Q: What does DFT-HSE06 give for a random solid solution of YDyO3 [Ia-3] (remark: 4f levels left out)?
A: The computed band gap is 5.57 eV.

Task: estimate the r²SCAN+rVV10 result for Co2PdNb4Se12 [C2/m].
Answer: computed band gap 0.00 eV

Task: estimate the DFT-HSE06 result for a random solid solution of Fe0.25Al0.75BO3 [R-3c].
Answer: computed band gap 3.95 eV

Task: estimate the DFT-HSE06 result for a random solid solution of Mg0.733Pt0.267S [Fm-3m] (remark: The cell didn't keep the structure that is given, since its atoms lie 0.33 Å (rms) from their sites, so its values are those of a distorted form).
Answer: computed band gap 1.92 eV

Q: What does DFT-HSE06 give for a random alloy of Al3.75Ir0.25C3 [R-3m]?
A: The computed band gap is 1.00 eV.

Task: estimate the DFT-HSE06 result for a random solid solution of Zn0.875Cu0.125O [P6_3mc].
Answer: computed band gap 2.43 eV

Task: estimate the DFT-HSE06 result for a random solid solution of CaVCrO4 [P2_1/c].
Answer: computed band gap 2.93 eV

Q: What does DFT-r2SCAN give for Mo3InLiO8 [P3m1]?
A: The computed band gap is 1.73 eV.

Q: What does DFT-HSE06 give for a random alloy of YTi0.75Mn0.25O3 [Pnma]?
A: The computed band gap is 1.67 eV.

Q: What does DFT-HSE06 give for a random solid solution of Cd0.636Mg0.364Se [P6_3mc]?
A: The computed band gap is 2.25 eV.

Task: estimate the DFT-r2SCAN result for Ba2TiGe2O8 [P4bm].
Answer: computed band gap 4.50 eV

Q: What does DFT-r2SCAN give for rankinite (tricalcium disilicate)?
A: The computed band gap is 5.09 eV.